DFT results

monoclinic La2AuP2O (#12), (110) face, 4.0 Å film; hybrid DFT (HSE06); computed Eg^dir: 2.027 eV
orthorhombic RbBeF3 (#19), (001) face, 18.8 Å film; hybrid DFT (HSE06); computed Eg^dir: 8.344 eV
Mg2Pb3S4Se (R-3m); hybrid DFT (HSE06); computed Eg^dir: 1.539 eV
tetragonal CuAlSe2 (#84), (101) face, 12.5 Å film; hybrid DFT (HSE06); computed Eg^dir: 3.521 eV; vs expt.: bulk CuAlSe2 (chalcopyrite, I-42d): band gap 2.65 eV (110 K)
trigonal PbB2O3F2 (#157); HSEsol; computed Eg^dir: 6.924 eV
KCuCl2, (11-20) film, about 10 Å thick (on the ordered crystal's own axes); HISS; computed Eg^dir: 5.483 eV
Sr4PbSe5 (I4/m); BEEF-vdW; computed Eg^dir: 2.281 eV
hexagonal LiBaP (#194), (11-20) face, 4.5 Å film; hybrid DFT (HSE06); computed Eg^dir: 0.698 eV